At the r2SCAN level, Ca2Sn [P63/mmc] shows a perceptual lightness L* of 80, a CIE a* of -5, a yellowness (b*) of 5 and a C* value in CIELAB color space of 7.
According to r2SCAN+rVV10, Y3TeSe2 [No. 164] has a perceptual lightness L* of 75, a CIE a* of 4, a yellowness (b*) of 53 and a C* value in CIELAB color space of 53.
According to r2SCAN, RhZnGa [C2/m] has a perceptual lightness L* of 76, a CIE a* of 1, a yellowness (b*) of 5 and a C* value in CIELAB color space of 5.
According to r2SCAN+rVV10, Bi-IV has a perceptual lightness L* of 90, a CIE a* of 0.00, a yellowness (b*) of 2 and a C* value in CIELAB color space of 2.
At the r2SCAN level, HfTiRuRh [No. 216] shows a perceptual lightness L* of 72, a CIE a* of 1, a yellowness (b*) of -2 and a C* value in CIELAB color space of 3.
At the r2SCAN level, Sc4Ir3Ag [No. 166] shows a perceptual lightness L* of 77, a CIE a* of 1, a yellowness (b*) of 23 and a C* value in CIELAB color space of 23.
According to r2SCAN, Y3Ga2Sn3 [No. 63] has a perceptual lightness L* of 80, a CIE a* of 1, a yellowness (b*) of 2 and a C* value in CIELAB color space of 2.
At the r2SCAN level, Ti2NiN [No. 63] shows a perceptual lightness L* of 79, a CIE a* of -3, a yellowness (b*) of 2 and a C* value in CIELAB color space of 4.
At the r2SCAN level, Ta2Pt9Zn [No. 123] shows a perceptual lightness L* of 81, a CIE a* of 0.00, a yellowness (b*) of -3 and a C* value in CIELAB color space of 3.
At the r2SCAN level, ZrAuAl2 [Cmcm] shows a perceptual lightness L* of 77, a CIE a* of 1, a yellowness (b*) of 0.00 and a C* value in CIELAB color space of 1.
At the r2SCAN level, CuNiTe [No. 216] shows a perceptual lightness L* of 66, a CIE a* of 6, a yellowness (b*) of -15 and a C* value in CIELAB color space of 16.
According to r2SCAN, Hf3Ti2Sb3 [No. 193] has a perceptual lightness L* of 76, a CIE a* of -1, a yellowness (b*) of 3 and a C* value in CIELAB color space of 4.